Calculated properties

- NaI(001) (space group Fm-3m), slab thickness = 12.8 Å: DFT-PBE specific surface energy 0.09 J m-2